{"compound": "monoclinic ZrO2", "system": "Sr-F pair (SrZr–FO), charge 0, spin 1/2, on the O site with 3 Zr at a mean 2.09 Å, about C1 symmetry, nucleus: Zr with 7 O at 2.05 to 2.25 Å, 3.12 Å from the atom with the most spin", "method": "HSE06", "remark": "this charge is never the stable one", "⁹¹Zr quadrupole coupling constant C_Q [MHz]": -22.7, "η_Q": 0.37, "spin density integrated over the atom's Voronoi cell [electrons]": -0.004, "atomic s spin population ρ_s (PAW sphere) [electrons]": -0.001, "N_d↑ − N_d↓ in the atom's PAW sphere [electrons]": -0.003}